At the Hartree-Fock level, SrAgPO<sub>4</sub> (Cmcm) shows an elastic Debye temperature of 361.0 K.
At the PET-OMAD-S (machine-learned potential) level, CaH2 (Fm-3m) shows an elastic Debye temperature of 598.4 K.
At the SevenNet-0 (machine-learned potential) level, YAlO3 (Imma) shows an elastic Debye temperature of 619.2 K.
At the MACE-MPA-0 (machine-learned potential) level, Al2GaInSb2As2 (#8) shows an elastic Debye temperature of 233.7 K.
At the SevenNet-0 (machine-learned potential) level, AgSn4 (Ccce) shows an elastic Debye temperature of 104.2 K.
According to DFT (PBEsol), SrCaAuAg (F-43m) has an elastic Debye temperature of 179.3 K.
At the DFT (PBEsol) level, Pd<sub>6</sub>AgAu<sub>3</sub>In<sub>2</sub> (Cm) shows an elastic Debye temperature of 261.1 K.
At the DFT (PBEsol) level, KYTe<sub>2</sub> (P-3m1) shows an elastic Debye temperature of 197.1 K.